Calculated properties

triclinic C20H12FeN8Pd (P-1, no. 2); r²SCAN+rVV10; first-neighbor distance r(C–H): 1.08 Å; first-neighbor distance r(C–N): 1.16 Å; NN C–C separation: 1.37 Å; first-neighbor distance r(Fe–N): 1.89 Å; first-neighbor distance r(Pd–C): 1.98 Å